gaseous Nb(NtBu)Cl2⁻, triplet, anion of: (tert-butylimido)dichloroniobium by ωB97X-D3(BJ) (remark: a ground state's spin is unsure) => q_Hirshfeld(Nb) 0.35 e, Hirshfeld partial charge of the tert-butylimido (NtBu) ligand -0.50 e, partial charge per Cl atom (Hirshfeld) -0.42 e, Hirshfeld ρ_s(Nb) 1.87, net spin on the NC(CH₃)₃ ligand by Hirshfeld partitioning -0.01, Hirshfeld atomic spin population of each Cl 0.07
gaseous Nb(vinyl)F4⁻, doublet, anion of: tetrafluoro(vinyl)niobium by ωB97X-D3(BJ) => q_Hirshfeld(Nb) 0.75 e, Hirshfeld charge on the vinyl group -0.34 e, lowest net atomic charge on F from Hirshfeld population analysis -0.38 e, most positive stockholder (Hirshfeld) charge of any F atom -0.32 e, Hirshfeld ρ_s(Nb) 0.81, vinyl Hirshfeld spin population 0.06
gaseous Nb(O)Me⁻, quartet, anion of: methyloxoniobium by ωB97X-D3(BJ) (remark: a ground state's spin is unsure) => q_Hirshfeld(Nb) -0.03 e, q_Hirshfeld(O) -0.55 e, methyl ligand Hirshfeld charge q(Me) -0.42 e, Hirshfeld ρ_s(Nb) 2.91, Hirshfeld ρ_s(O) -0.01, Hirshfeld spin on the Me ligand 0.10
gaseous NbO(NH2)3⁺, doublet, cation of: triamidooxoniobium by ωB97X-D3(BJ) => q_Hirshfeld(Nb) 1.00 e, q_Hirshfeld(O) -0.34 e, lowest net charge (Hirshfeld) on an individual amido ligand -0.01 e, max q_Hirshfeld(NH2 ligand) 0.35 e, Hirshfeld ρ_s(Nb) -0.05, Hirshfeld ρ_s(O) 0.00
gaseous NbMe4⁺, singlet, cation of: tetramethylniobium by ωB97X-D3(BJ) => q_Hirshfeld(Nb) 1.00 e, net charge on each methyl ligand from Hirshfeld population analysis 0.00 e
gaseous Nb(NtBu)Br2⁺, singlet, cation of: dibromo(tert-butylimido)niobium by ωB97X-D3(BJ) => q_Hirshfeld(Nb) 0.96 e, Hirshfeld partial charge of the tert-butylimido (NtBu) ligand 0.07 e, partial charge per Br atom (Hirshfeld) -0.02 e
gaseous NbF4(NHMe)⁻, doublet, anion of: tetrafluoro(methylamido)niobium by ωB97X-D3(BJ) => q_Hirshfeld(Nb) 0.75 e, lowest net atomic charge on F from Hirshfeld population analysis -0.40 e, most positive stockholder (Hirshfeld) charge of any F atom -0.34 e, Hirshfeld charge on the methylamido ligand -0.28 e, Hirshfeld ρ_s(Nb) 0.82, lowest Hirshfeld spin population (N_α − N_β) on one F atom 0.01
gaseous Nb(OEt)3, name: triethoxoniobium by ωB97X-D3(BJ) => q_Hirshfeld(Nb) 0.50 e, Hirshfeld charge on each ethoxo ligand -0.17 e